crystal & symmetry & system & functional & remark & result \\
\hline
orthorhombic ScAgTe2O8 (010) & Cmmm & thickness t = 3.6 Å & DFT (r2SCAN) & - & average nearest-neighbor distance ⟨dNN⟩ 1.983 Å; slab thickness between the outermost nuclei 2.582 Å; smallest interatomic separation 1.915 Å \\
orthorhombic titanium silicide Ti5Si (100) & Cmmm & thickness t = 3.9 Å & DFT (r2SCAN) & - & average nearest-neighbor distance ⟨dNN⟩ 2.630 Å; slab thickness between the outermost nuclei 2.218 Å; smallest interatomic separation 2.569 Å \\
trigonal yttrium hafnium nitride Y2HfN3 (10-10) & P-3m1 & thickness t = 8.6 Å & DFT (r2SCAN) & - & average nearest-neighbor distance ⟨dNN⟩ 2.219 Å; slab thickness between the outermost nuclei 7.573 Å; smallest interatomic separation 2.032 Å \\
tetragonal TaNb4CN4 (110) & I4mm & thickness t = 8.8 Å & DFT (r2SCAN) & - & average nearest-neighbor distance ⟨dNN⟩ 2.153 Å; slab thickness between the outermost nuclei 7.120 Å; smallest interatomic separation 2.097 Å \\
rhombohedral tantalum niobium indium selenide Ta2NbIn2Se6 (10-11) & R32 & thickness t = 5.1 Å & DFT (r2SCAN) & - & average nearest-neighbor distance ⟨dNN⟩ 2.606 Å; slab thickness between the outermost nuclei 4.960 Å; smallest interatomic separation 2.497 Å \\
monoclinic Cs2WO2F4 (010) & C2/m & thickness t = 6.1 Å & hybrid DFT (HSE06) & - & average nearest-neighbor distance ⟨dNN⟩ 2.105 Å; slab thickness between the outermost nuclei 5.227 Å; smallest interatomic separation 1.801 Å \\
IrCo2Al & P4/mmm & (110) surface, 7.4 Å film & DFT (r2SCAN) & - & average nearest-neighbor distance ⟨dNN⟩ 2.504 Å; slab thickness between the outermost nuclei 6.051 Å; smallest interatomic separation 2.472 Å \\
ZnInF6 & R-3 & (11-20) surface, 5.3 Å film & DFT (r2SCAN) & - & average nearest-neighbor distance ⟨dNN⟩ 1.909 Å; slab thickness between the outermost nuclei 6.044 Å; smallest interatomic separation 1.836 Å \\
trigonal Pt-Ni compound Pt7Ni2 (11-20) & P-31m & thickness t = 7.1 Å & DFT (r2SCAN) & - & average nearest-neighbor distance ⟨dNN⟩ 2.610 Å; slab thickness between the outermost nuclei 6.046 Å; smallest interatomic separation 2.584 Å \\
orthorhombic palladium sulfide Pd3S (100) & Cmcm & thickness t = 7.3 Å & DFT (r2SCAN) & - & average nearest-neighbor distance ⟨dNN⟩ 2.272 Å; slab thickness between the outermost nuclei 6.229 Å; smallest interatomic separation 2.237 Å \\
tetragonal V-Co-Zn compound V2Co2Zn (100) & P4/mbm & thickness t = 10.1 Å & DFT-PBEsol & - & average nearest-neighbor distance ⟨dNN⟩ 2.409 Å; slab thickness between the outermost nuclei 8.867 Å; smallest interatomic separation 2.335 Å \\
rhombohedral zirconium aluminum carbide Zr2AlC (11-20) & R-3m & thickness t = 6.6 Å & DFT (r2SCAN) & - & average nearest-neighbor distance ⟨dNN⟩ 2.351 Å; slab thickness between the outermost nuclei 4.903 Å; smallest interatomic separation 2.157 Å \\
monoclinic cadmium mercury selenide CdHgSe2 (010) & Cm & thickness t = 6.5 Å & hybrid DFT (HSE06) & - & average nearest-neighbor distance ⟨dNN⟩ 2.608 Å; slab thickness between the outermost nuclei 4.706 Å; smallest interatomic separation 2.580 Å \\
SnSe & P21/m & sheet, 2 layers & r2SCAN+rVV10 & - & average nearest-neighbor distance ⟨dNN⟩ 2.720 Å; distance between the outermost atomic planes 8.721 Å; mean interlayer distance 5.761 Å \\
Zr2MnRh & P4/mmm & (110) surface, 4.5 Å film & DFT-PBEsol & doubtful: a missing or small moment may come from starting with too little spin, or none & average nearest-neighbor distance ⟨dNN⟩ 2.441 Å; slab thickness between the outermost nuclei 2.542 Å; smallest interatomic separation 2.371 Å \\
Mg8Pt2Ni & C2/m & (110) surface, 8.5 Å film & DFT (r2SCAN) & - & average nearest-neighbor distance ⟨dNN⟩ 2.608 Å; slab thickness between the outermost nuclei 7.955 Å; smallest interatomic separation 2.581 Å \\
tetragonal Ba2Ag2CoO2Se2 (100) & I4/mmm & thickness t = 4.0 Å & DFT-PBEsol & - & average nearest-neighbor distance ⟨dNN⟩ 2.344 Å; slab thickness between the outermost nuclei 4.789 Å; smallest interatomic separation 2.015 Å \\
trigonal lead iodide & P3m1 & atomically thin sheet, 2-layer & r2SCAN+rVV10 & - & average nearest-neighbor distance ⟨dNN⟩ 3.237 Å; distance between the outermost atomic planes 10.86 Å; mean interlayer distance 7.086 Å \\
tetragonal palladium nickel phosphide PdNiP (100) & P4/nmm & thickness t = 3.6 Å & DFT (r2SCAN) & - & average nearest-neighbor distance ⟨dNN⟩ 2.255 Å; slab thickness between the outermost nuclei 1.755 Å; smallest interatomic separation 2.182 Å \\
tetragonal Ta-W-Cu compound Ta2WCu (110) & P4/mmm & thickness t = 9.2 Å & DFT (r2SCAN) & - & average nearest-neighbor distance ⟨dNN⟩ 2.676 Å; slab thickness between the outermost nuclei 6.828 Å; smallest interatomic separation 2.669 Å \\
rhombohedral Sc-Ag-Cu-Ga compound Sc4AgCu2Ga (10-10) & R-3m & thickness t = 6.7 Å & DFT (r2SCAN) & - & average nearest-neighbor distance ⟨dNN⟩ 2.716 Å; slab thickness between the outermost nuclei 5.476 Å; smallest interatomic separation 2.561 Å \\
rhombohedral Al2B3P4As (11-20) & R3m & thickness t = 6.9 Å & DFT (r2SCAN) & - & average nearest-neighbor distance ⟨dNN⟩ 2.058 Å; slab thickness between the outermost nuclei 6.440 Å; smallest interatomic separation 1.899 Å \\
orthorhombic titanium nickel phosphide Ti4Ni2P3 (010) & Amm2 & thickness t = 16.1 Å & DFT (r2SCAN) & - & average nearest-neighbor distance ⟨dNN⟩ 2.372 Å; slab thickness between the outermost nuclei 14.90 Å; smallest interatomic separation 2.211 Å \\
Pt-Ni-Cu compound Pt4NiCu4 & - & (001) slab, ~7 Å thick, indexed on the ordered crystal's axes, outermost Cu replaced by Ag & DFT-PBEsol & - & average nearest-neighbor distance ⟨dNN⟩ 2.589 Å; distance between the outermost atomic planes 6.052 Å; distance from a substituted site to the nearest host atom in the film 2.673 Å \\
TiPd & - & (100) film, about 11 Å thick, with Ni for the outermost Pd & DFT-PBEsol & - & average nearest-neighbor distance ⟨dNN⟩ 2.558 Å; distance between the outermost atomic planes 8.870 Å; distance from a substituted site to the nearest host atom in the film 2.406 Å \\
monoclinic In4AlP2Sb3 (100) & C2 & thickness t = 9.7 Å & DFT (r2SCAN) & - & average nearest-neighbor distance ⟨dNN⟩ 2.586 Å; slab thickness between the outermost nuclei 9.972 Å; smallest interatomic separation 2.383 Å \\
orthorhombic Rh-In compound Rh5In6 (001) & Immm & thickness t = 6.8 Å & DFT (r2SCAN) & - & average nearest-neighbor distance ⟨dNN⟩ 2.705 Å; slab thickness between the outermost nuclei 4.807 Å; smallest interatomic separation 2.647 Å \\
tetragonal Ti-Ta-W-Ru compound TiTaWRu (110) & P4mm & thickness t = 17.7 Å & DFT (r2SCAN) & - & average nearest-neighbor distance ⟨dNN⟩ 2.685 Å; slab thickness between the outermost nuclei 15.56 Å; smallest interatomic separation 2.592 Å \\
Mg2CdZnS4 & Cm & (010) surface, 4.0 Å film & DFT (r2SCAN) & - & average nearest-neighbor distance ⟨dNN⟩ 2.321 Å; slab thickness between the outermost nuclei 2.890 Å; smallest interatomic separation 2.255 Å \\
rhombohedral CdInPSe (11-20) & R3m & thickness t = 8.4 Å & hybrid DFT (HSE06) & - & average nearest-neighbor distance ⟨dNN⟩ 2.538 Å; slab thickness between the outermost nuclei 6.821 Å; smallest interatomic separation 2.487 Å \\
Hf4C2AsTe & P-6m2 & (11-20) surface, 3.4 Å film & DFT (r2SCAN) & - & average nearest-neighbor distance ⟨dNN⟩ 2.316 Å; slab thickness between the outermost nuclei 3.836 Å; smallest interatomic separation 2.143 Å \\
hexagonal Yb-Ni-Al compound YbNiAl (10-10) & P-62m & thickness t = 5.7 Å & DFT (r2SCAN) & - & average nearest-neighbor distance ⟨dNN⟩ 2.594 Å; slab thickness between the outermost nuclei 4.862 Å; smallest interatomic separation 2.474 Å \\